First-principles data

| Crystal | Space group | Case | Functional | Volume strain ε$_{V}$ [%] |
|---|---|---|---|---|
| ZnSnO2 | P4/nmm | at 8 GPa | rev-vdW-DF2 | -9.960 |
| rhombohedral LaFeO$_{3}$ | - | at 4 GPa | DFT (PBEsol) | -2.144 |
| TaNb$_{2}$V$_{2}$N$_{5}$ | R3m | at 4 GPa | DFT (PBE) | -1.265 |
| MoReTe$_{4}$ | P$\bar{6}$m2 | at 4.5 GPa | PBE+D3(BJ) | -8.655 |
| InAlN$_{2}$ | P$\bar{6}$m2 | at 4 GPa | DFT (r2SCAN) | -2.163 |
| HfZrN$_{2}$ | P3m1 | at 3 GPa | DFT (PBEsol) | -1.059 |
| La3Si2 | P4/mbm | at 4 GPa | DFT (LDA) | -5.302 |
| ZrSi$_{3}$C$_{2}$Ge$_{2}$ | R3m | at 8 GPa | DFT (PBEsol) | -5.755 |
| beta-Si$_{3}$N$_{4}$ | P6$_{3}$/m | at 5 GPa | DFT (r2SCAN) | -1.878 |
| CaSrHf2O6 | P4/mmm | at 2.5 GPa | DFT (PBEsol) | -1.381 |
| CaZn$_{2}$Sb$_{2}$ | P$\bar{3}$m1 | at 6 GPa | DFT (PBE) | -10.27 |
| Bi$_{2}$O$_{2}$Se | I4/mmm | at 1.5 GPa | DFT (PBE) | -1.880 |